{"formula": "Al at the Σ13 (510)[001] STGB in fcc Cu", "case": "0.98 nm² per solute atom", "xc": "r²SCAN", "remark": "not checked against measurements", "free-surface segregation energy from a substitutional site in bulk Cu (negative if bound) (solute at its most stable site on either fracture surface) [eV]": -0.09}